Calculated properties

low-density amorphous InGaZnO4 (5.53 g/cm³), In atom (bonded to 4 O; to 5 O without the defect; 2.60 Å from the defect) at an O vacancy (charge 0; the missing O was bonded to 3 In and 1 Ga; nearest metals In at 1.7 Å, Ga at 1.8 Å, In at 2.4 Å, In at 2.6 Å and Zn at 3.3 Å) by LAK on r²SCAN geometries (remark: such values missed their lab check, which had only other elements; a learned potential made the glass; the sign means little, as η is near 1) → nuclear quadrupole interaction constant C_Q(¹¹⁵In) 181 MHz
hydroxylated (101) face of α-cristobalite SiO2 with 4.9 OH nm⁻² present as single silanols, band of the antisymmetric N-C stretch of CH3 bonded to N (mixed with the rock of CH3 bonded to N; skeletal bend at Si bonded to C, two N and O; the lower in wavenumber of 2 such; one mode per cell) at the reacting site after the step O-H* + SiMe2(NMe2)2 → O-SiMe(NMe2)2* + CH4, slab model with a cell area of 1.6 nm² by PBEsol (remark: not checked against measurements; the product may have lower forms; rough, from few k-points) → total in-plane IR intensity per cell (both components added) 38 km/mol